First-principles data

delafossite YCuO2 [R-3m] was studied in r²SCAN, where its average Bader volume of Y equals 12.7 Å³, its average Bader volume of Cu equals 19.3 Å³ and its average Bader volume of O equals 14.6 Å³.